Task: estimate the HSE06 hybrid DFT result for Ca2MnN2 (space group C2/m) (remark: not the ground state; doubtful).
Answer: volume per atom 16 Å3/atom

Task: estimate the HSE06 hybrid DFT result for SrIn2P2 (space group R-3m) (lattice fixed to that of CaIn2P2).
Answer: computed bandgap 1.2 eV

Q: What does HSE06+BSE give for YAlO3 (space group Pnma)?
A: The index of refraction n at a wavelength of 589 nm accounting for electron-hole attraction is 2.030.
In the lab, it shows a refractive index of 1.938 (at 589 nm).

Q: What does DFT (PBEsol) give for ordered Cs0.5Rb0.5Li2P (space group Pmm2) (remark: doubtful)?
A: The relative permittivity εr (electronic contribution, averaged over directions) is 6.001 and the directionally averaged long-wavelength refractive index is 2.450.